Simulation summary

With rev-vdW-DF2, we obtain for SiI adsorbed on Si-terminated CoSi2(111) a net QTAIM charge on the adsorbate of 0.12 e, a ΔΦ_ads at an area of 1.12 nm² per adsorbate of -0.03 eV and a highest-frequency harmonic mode of the adsorbate of 388 1/cm.

With HSE, we obtain for F on O's site next to interstitial F in InGaZnO4 (P2/m) (with its cations ordered, in its lowest form at each charge) (remark: not checked against measurements) a ΔV_rel (q = +2, E_F = E_V) of 16.8 Å3 and a relaxation volume in charge state +2 with the Fermi level at the conduction band minimum of 24.2 Å3.

With r2SCAN+rVV10, we obtain for an isolated slab with 10 metal-atom layers built from bulk P21/c ZrO2 in the (011) orientation (no adsorbates) (remark: not checked against measurements; the k-mesh can miss a band edge) a bulk-referenced electron affinity (average of the two surfaces) of 2.13 eV.

With LAK + Landauer transport, we obtain for the Σ9 (114)[1-10] symmetric tilt grain boundary in bcc Mo (remark: the same calculation in r2SCAN missed its lab check) a resistance-area product of 0.956 fΩ m², an average probability of electron reflection of 53.1 % and a Landauer–Büttiker conductance per unit area of 0.5557 ×10¹⁵ S/m².